formula	space group	functional	result
rhombohedral As2 La3	No. 166	r2SCAN+rVV10	largest spin moment within a sphere 0.29 μB
hexagonal Ge3 La2 Rh1	No. 191	r2SCAN	unscreened plasma energy of free electrons 2.74 eV; least unscreened plasma energy over polarisations 2.50 eV; lowest plasmon 13.36 eV; sunlight absorbed by an opaque piece 50 %; daylight through a 10 nm film 26 %; width of hyperbolic range 0.00 eV
ZrPdGa	P63/mmc	r2SCAN	absorption of a small sphere in water (400 to 700 nm) 14 μm²/μm³; absorption of a small sphere in water (700 to 1350 nm) 4.9 μm²/μm³
Ba2Zn2Ga2Cr7Sn2O22	P-3m1	r2SCAN+U	magnetisation 0.38 T; spin polarisation at Fermi level 100 %
C8H6AgF6N4P	Fdd2	r2SCAN+rVV10	hydrostatic bulk modulus 18.4 GPa
Hf2Ni3IrSi4	P-4m2	r2SCAN	states at Fermi level with spin-orbit coupling 0.29 per eV per atom; cohesive energy with spin-orbit coupling 5.88 eV/atom
monoclinic Ir1 La4 S1 Se2	No. 10	r2SCAN+rVV10	elastic constant (C46) 15.6 GPa
orthorhombic In5 Rh2 Y1	No. 71	r2SCAN	resistivity times mean free path along worst axis 23.1 ×10⁻¹⁶ Ω m²
BaMgPdGa	R3m	r2SCAN	resistivity times mean free path along worst axis 39.4 ×10⁻¹⁶ Ω m²
monoclinic Au3 Mg4 Pd2	No. 12	r2SCAN	interband ε2 (0.5 eV) 76; interband ε2 (0.75 eV) 53; interband ε2 (1 eV) 36; interband ε2 (1.25 eV) 27; interband ε2 (1.5 eV) 17; interband ε2 (2 eV) 6.9
ScHfZn4	F-43m	r2SCAN	states at the Fermi level per eV per atom of its element (Sc 3d) 0.98; states at the Fermi level per eV per atom of its element (Hf 5d) 1.25; states at the Fermi level per eV per atom of its element (Zn 3d) 0.013
monoclinic Cl7 Ni1 Rb2	No. 15	r2SCAN+U+rVV10	field gradient Vzz (Rb) -2.53 ×10²¹ V/m²; field gradient's asymmetry (Rb) 0.78; quadrupole coupling size (Rb) 8.16 MHz; highest NQR line (Rb) 4.47 MHz; field gradient Vzz (Ni) 0.81 ×10²¹ V/m²; field gradient's asymmetry (Ni) 0.99
MnIr5Al6	Cmmm	r2SCAN	energy of formation -0.9 eV per atom
orthorhombic As2 Ga1 Pd8	No. 71	r2SCAN	field gradient Vzz (Ga) 4.83 ×10²¹ V/m²; field gradient's asymmetry (Ga) 0.80; quadrupole coupling size (Ga) 20.0 MHz; highest NQR line (Ga) 11.0 MHz; field gradient Vzz (As) 2.76 ×10²¹ V/m²; field gradient's asymmetry (As) 0.07
triclinic C₁₈H₉F₄N₃O₄	No. 2	r2SCAN+rVV10	energy of formation -0.3 eV per atom
monoclinic Ca2 P2 S6	No. 12	r2SCAN+rVV10	mean Bader basin volume (Ca) 13.5 Å³; mean Bader basin volume (P) 10.8 Å³; mean Bader basin volume (S) 32.2 Å³
orthorhombic Cu1 F5 Ga1	No. 71	r2SCAN shifted to the HSE06 gap	onset of direct absorption at 1 per μm 4.81 eV; theoretical onset above band gap 0.09 eV; onset of direct absorption at 10 per μm 6.10 eV; direct absorption at 589 nm 0.00 per μm; efficiency of an ideal solar cell 0.5 μm thick by direct absorption 0.0 %
rhombohedral Cu3 O6 Pt1	No. 146	HSE06	theoretical band gap 0.5 eV
HgSbAs	P3m1	r2SCAN+rVV10	reflectance (450 nm) 69 %; reflectance (550 nm) 69 %; reflectance (633 nm) 63 %; reflectance (650 nm) 62 %
tetragonal Cu1 Hf1 Ti4	No. 123	r2SCAN	quadrupole coupling size (Cu) 21.5 MHz; highest NQR line (Cu) 10.8 MHz
rhombohedral Ge1 Mn2 Ni3	No. 166	r2SCAN	interband ε2 (3 eV) 15; interband ε2 (5 eV) 6.8
triclinic C₁₅H₁₅N₃O₃S	No. 2	r2SCAN+rVV10	distance to the next valence band 0.00 eV
ZnGa2GeN4	I-42m	r2SCAN	volume 11 Å³ per atom
monoclinic As1 H9 N2 O4	No. 14	HSE06	theoretical band gap 6.1 eV